Simulation summary

Crystal & Space group & Case & Theory & Remark & Result \\
\hline
MgBi2O6 & P42/mnm & +3% uniaxial strain along [001], other dimensions held & r2SCAN meta-GGA & - & lowest zone-centre optic mode frequency (negative when imaginary) 69.25 cm-1 \\
Ga3AsSe3Te3 & R3m & - & HSE06+D3(BJ) & - & calculated Eg 0.00 eV \\
ZrZn5Ga & P4/mmm & - & SevenNet-0 (machine-learned potential) & doubtful: it relaxed to a cell whose proportions differ from the given one's by over 8% & ΔHf -0.09 eV atom⁻¹ \\
Mg2Sc2Zr & I4/mmm & - & HSE06 hybrid DFT & - & calculated Eg 0.00 eV \\
Al2BP3 & P3m1 & - & HSE06 hybrid DFT & - & calculated Eg 1.82 eV \\
AgMn2GaTe4 & I-42m & - & r2SCAN meta-GGA & not the ground state & magnetic moment per atom 1.25 μ_B/atom \\
CoAsO4 & C2/m & -1.2% biaxial strain in the (100) plane & r2SCAN+rVV10 & - & V/N 10.0 Å³ per atom \\
Sr3CaGa2 & P4/mmm & - & SevenNet-0 (machine-learned potential) & without LO-TO splitting & highest optical phonon frequency at Γ 110 cm-1 \\